At the DFT (PBE) level, a sheet of Bi2Sb2SeTe4S shows a mean distance to the nearest neighbour of 2.919 Å, a height between the outermost atoms of 7.494 Å, a lattice constant a of 4.268 Å, a lattice constant b of 7.403 Å, a mean distance from Te to its 3 nearest neighbours of 3.077 Å and a mean distance from S to its 3 nearest neighbours of 2.710 Å. At the DFT (PBEsol) level, a (112̄0) slab of trigonal AgGaO₂ (silver gallate) (space group P3m1, no. 156) (d_slab = 4.7 Å) shows a mean distance to the nearest neighbour of 1.917 Å, a distance between the film's outermost nuclei of 4.076 Å and a shortest distance between two atoms of 1.774 Å. At the DFT (PBE) level, the (010) monoclinic RuCo₅Ni surface (space group Cm, no. 8) (d_slab = 6.3 Å) shows a mean distance to the nearest neighbour of 2.405 Å, a distance between the film's outermost nuclei of 4.938 Å and a shortest distance between two atoms of 2.367 Å. At the DFT (PBEsol) level, the (112̄0) trigonal Cs₄RhCuC₄ surface (space group P3̄m1, no. 164) (d_slab = 5.6 Å) shows a mean distance to the nearest neighbour of 2.125 Å, a distance between the film's outermost nuclei of 3.726 Å and a shortest distance between two atoms of 1.277 Å. According to r2SCAN+rVV10, a 2D sheet of monoclinic Ge₂Sb₄Se₃Te₅ (space group Cm, no. 8) (2-layer slab) has a mean distance to the nearest neighbour of 2.887 Å, a height between the outermost atoms of 24.82 Å and a mean spacing of the layers of 13.86 Å. According to DFT (PBE), the (112̄0) trigonal PbSiC₂ surface (space group P3m1, no. 156) (d_slab = 3.4 Å) has a mean distance to the nearest neighbour of 1.874 Å, a distance between the film's outermost nuclei of 1.734 Å and a shortest distance between two atoms of 1.770 Å. At the DFT (PBEsol) level, the (101) tetragonal Li₄WO₄ surface (space group I4/m, no. 87) (d_slab = 8.7 Å) shows a mean distance to the nearest neighbour of 1.878 Å, a distance between the film's outermost nuclei of 7.519 Å and a shortest distance between two atoms of 1.860 Å. At the DFT (PBEsol) level, the (010) orthorhombic WMo surface (space group Cmme, no. 67) (d_slab = 4.4 Å) shows a mean distance to the nearest neighbour of 2.563 Å, a distance between the film's outermost nuclei of 2.077 Å and a shortest distance between two atoms of 2.522 Å. At the r2SCAN meta-GGA level, the (100) orthorhombic GaAl₄Sb₅ surface (space group Imm2, no. 44) (d_slab = 8.7 Å) shows a mean distance to the nearest neighbour of 2.651 Å, a distance between the film's outermost nuclei of 7.115 Å and a shortest distance between two atoms of 2.629 Å. At the DFT (PBEsol) level, a (112̄0) slab of rhombohedral CdSiP₂ (cadmium silicon diphosphide) (space group R3m, no. 160) (d_slab = 7.8 Å) shows a mean distance to the nearest neighbour of 2.271 Å, a distance between the film's outermost nuclei of 7.143 Å and a shortest distance between two atoms of 2.145 Å. At the DFT (PBE) level, the (001) tetragonal HfNi₄As₂ surface (space group P4₂/mnm, no. 136) (d_slab = 3.8 Å) shows a mean distance to the nearest neighbour of 2.397 Å, a distance between the film's outermost nuclei of 2.607 Å and a shortest distance between two atoms of 2.361 Å. According to DFT (PBE), the (100) orthorhombic Ni₂GeSi surface (space group Pmn2₁, no. 31) (d_slab = 6.8 Å) has a mean distance to the nearest neighbour of 2.297 Å, a distance between the film's outermost nuclei of 5.211 Å and a shortest distance between two atoms of 2.245 Å. According to DFT (PBEsol), the (001) surface of C49 TiSi2 (space group Cmcm) (7.1 Å film) has a mean distance to the nearest neighbour of 2.452 Å, a distance between the film's outermost nuclei of 5.525 Å and a shortest distance between two atoms of 2.367 Å. According to DFT (PBEsol), the (112̄0) trigonal Ga₃AlN₄ surface (space group P3m1, no. 156) (d_slab = 4.7 Å) has a mean distance to the nearest neighbour of 1.856 Å, a distance between the film's outermost nuclei of 3.257 Å and a shortest distance between two atoms of 1.796 Å. According to DFT (PBEsol), the (010) surface of FeB-type YNi (space group Pnma) (4.1 Å film) has a mean distance to the nearest neighbour of 2.459 Å, a distance between the film's outermost nuclei of 2.085 Å and a shortest distance between two atoms of 2.293 Å. According to DFT (PBE), the (11-20) surface of Ga3AlAs2Sb2 (space group P3m1) (4.2 Å film) has a mean distance to the nearest neighbour of 2.485 Å, a distance between the film's outermost nuclei of 2.914 Å and a shortest distance between two atoms of 2.429 Å. According to PBE+D3(BJ), a 2D sheet of monoclinic Sc₂Bi₂As₃I₃ (space group C2/m, no. 12) (2-layer slab) has a mean distance to the nearest neighbour of 2.795 Å, a height between the outermost atoms of 16.88 Å and a mean spacing of the layers of 9.636 Å. At the DFT (PBEsol) level, the (001) surface of HfSnSe4 (space group I41/a) (10.3 Å film) shows a mean distance to the nearest neighbour of 2.622 Å, a distance between the film's outermost nuclei of 9.610 Å and a shortest distance between two atoms of 2.606 Å. At the DFT (PBEsol) level, the (110) surface of rock-salt RbBr (space group Fm-3m) (19.4 Å film) shows a mean distance to the nearest neighbour of 3.376 Å, a distance between the film's outermost nuclei of 16.86 Å and a shortest distance between two atoms of 3.324 Å. According to DFT (PBEsol), a (110) slab of cubic HgTe (mercury(II) telluride) (space group F4̄3m, no. 216) (d_slab = 6.9 Å) has a mean distance to the nearest neighbour of 2.774 Å, a distance between the film's outermost nuclei of 4.980 Å and a shortest distance between two atoms of 2.763 Å. At the DFT (PBE) level, the (010) monoclinic Ta₅NbC₆ surface (space group C2/m, no. 12) (d_slab = 14.3 Å) shows a mean distance to the nearest neighbour of 2.187 Å, a distance between the film's outermost nuclei of 12.70 Å and a shortest distance between two atoms of 2.096 Å. According to DFT (PBE), the (11-20) surface of MgCdZnO3 (space group P3m1) (7.9 Å film) has a mean distance to the nearest neighbour of 1.970 Å, a distance between the film's outermost nuclei of 6.955 Å and a shortest distance between two atoms of 1.832 Å. According to r2SCAN meta-GGA, the (001) monoclinic Mg₄Ni₃ surface (space group C2/m, no. 12) (d_slab = 10.7 Å) has a mean distance to the nearest neighbour of 2.462 Å, a distance between the film's outermost nuclei of 9.065 Å and a shortest distance between two atoms of 2.306 Å. At the PBE+D3(BJ) level, a 2D sheet of rhombohedral Hg₂AsI (space group R3m, no. 160) (1 ML) shows a mean distance to the nearest neighbour of 2.693 Å, a height between the outermost atoms of 4.154 Å and a lattice constant a of 4.524 Å. At the DFT (PBEsol) level, the (112̄0) trigonal Hg₂STe surface (space group P3m1, no. 156) (d_slab = 4.4 Å) shows a mean distance to the nearest neighbour of 2.524 Å, a distance between the film's outermost nuclei of 3.068 Å and a shortest distance between two atoms of 2.447 Å. At the DFT (PBEsol) level, the (112̄0) rhombohedral GaAl₄P₃Sb₂ surface (space group R3m, no. 160) (d_slab = 6.1 Å) shows a mean distance to the nearest neighbour of 2.440 Å, a distance between the film's outermost nuclei of 5.023 Å and a shortest distance between two atoms of 2.325 Å. At the DFT-LDA level, the (11-20) surface of GaAl7 (space group R-3m) (6.9 Å film) shows a mean distance to the nearest neighbour of 2.736 Å, a distance between the film's outermost nuclei of 5.510 Å and a shortest distance between two atoms of 2.709 Å. According to DFT (PBEsol), the (001) tetragonal scheelite bismuth orthovanadate surface (d_slab = 8.7 Å) has a mean distance to the nearest neighbour of 1.827 Å, a distance between the film's outermost nuclei of 7.494 Å and a shortest distance between two atoms of 1.677 Å. According to PBE+D3(BJ), a 2D sheet of monoclinic Sn₃S₂Se₄ (space group Cm, no. 8) (1 ML) has a mean distance to the nearest neighbour of 2.650 Å, a height between the outermost atoms of 3.262 Å, a lattice constant a of 3.767 Å and a lattice constant b of 19.55 Å. At the DFT (PBE) level, a (010) slab of monoclinic SiO₂ (silicon(IV) oxide) (space group Cc, no. 9) (d_slab = 8.8 Å) shows a mean distance to the nearest neighbour of 1.581 Å, a distance between the film's outermost nuclei of 7.623 Å and a shortest distance between two atoms of 1.535 Å. At the DFT (PBE) level, the (100) tetragonal PbSn₄SeTe₄ surface (space group I4mm, no. 107) (d_slab = 9.0 Å) shows a mean distance to the nearest neighbour of 2.965 Å, a distance between the film's outermost nuclei of 7.438 Å and a shortest distance between two atoms of 2.776 Å. According to DFT (PBEsol), a 2D sheet of Bi₂Sb₂TeSe₅ has a mean distance to the nearest neighbour of 2.860 Å, a height between the outermost atoms of 7.191 Å, a lattice constant a of 4.093 Å, a lattice constant b of 7.090 Å, a mean distance from Te to its 3 nearest neighbours of 3.090 Å and a mean distance from Se to its 3 nearest neighbours of 2.860 Å.